r2SCAN run on Rh4PtB2 (space group Ima2) finished: average volume per atom = 12 A^3/atom